First-principles data

Task: estimate the r2SCAN on r2SCAN+rVV10 geometries result for a surface Co atom (bonded to 9 Co, and to F of the adsorbate; level with the adsorbate-free surface's top heavy atom; one of 6 alike) beside reacted SF4 (split into F2S (on Co) and 2 × F (on Co)) on Co(0001) (clean surface) (coverage 1.19 per nm²) (remark: other products may be lower).
Answer: Bader charge on Co in the ground state 0.20 e, net Bader charge of the core-ionized cobalt atom, core-hole charge included 0.06 e, ground-state μ_spin(Co) 1.95 μB and local spin moment of Co in the presence of the core hole 0.60 μB

Q: What does r²SCAN give for cobalt diffusion by exchange with a vacancy in titanium monosilicide (Pnma, no. 62) (on Si's site, paired with a vacancy of Si, axes b < c < a)?
A: The Bader charge on Co in the most stable configuration is -1.53 e, the magnetic moment of Co in the lowest-energy state is 0.48 μB, the relaxation volume Ω_rel of the lowest-energy state is -4.4 Å^3, the minimum Co-Si distance in the ground state is 2.33 Å and the minimum Co-Ti distance in the ground state is 2.39 Å.

Task: estimate the r²SCAN result for an extra Co atom in densified amorphous SiO2 (charge +1, mean over cells) (remark: the glass is a bond-switching model).
Answer: Bader charge on the cobalt (Co) atom at the migration transition state 0.82 e, M_tot at the migration TS 2 μB, d_min(Co–X), X = any atom, migration saddle point 2.06 Å and E_strain(TS) of the amorphous host, migration 0.48 eV